| Crystal | Symmetry | Functional | Smallest vertical gap relative to the band gap E<sub>g</sub>, both from DD-r2SCANH [eV] |
|---|---|---|---|
| Al1 Br1 O1 | Pmmn, no. 59 | DD-r²SCANH with spin-orbit coupling | 0.24 |
| Ba2 O7 P2 | C2/c, no. 15 | DD-r²SCANH with spin-orbit coupling | 0.09 |
| O7 Sn3 Tl2 | P-1, no. 2 | DD-r²SCANH with spin-orbit coupling | 0.14 |
| Li1 O2 Tl1 | I4<sub>1</sub>/amd, no. 141 | DD-r²SCANH with spin-orbit coupling | 1.27 |
| Bi1 Br6 Sb1 | R3, no. 146 | DD-r²SCANH with spin-orbit coupling | 0.05 |
| Y3O4Br | Cmcm | DD-r²SCANH with spin-orbit coupling | 0.00 |
| Al1 O4 V1 | P-1, no. 2 | DD-r²SCANH | 0.04 |
| Cs2 Mg2 O12 S3 | P6<sub>3</sub>, no. 173 | DD-r²SCANH with spin-orbit coupling | 0.00 |
| Ca1 F1 I1 | P4/nmm, no. 129 | DD-r²SCANH with spin-orbit coupling | 0.12 |
| Cu3 Na1 Se4 Ti1 | P-43m, no. 215 | DD-r²SCANH with spin-orbit coupling | 0.42 |
| Na2MoO4 | I-42d | DD-r²SCANH with spin-orbit coupling | 0.00 |